Simulation summary

At the GGA-PBEsol level, B2 TiRu (Pm-3m, #221) shows a resistivity of a square wire of width 8 nm at 300 K of 23.4 μΩ cm.
At the GGA-PBEsol level, LiCa2Ga (Fm-3m) shows a resistivity of a square wire of width 8 nm at 300 K of 99.9 μΩ cm and a ρ_ph(300 K) × density of 173.6 μΩ cm g/cm³.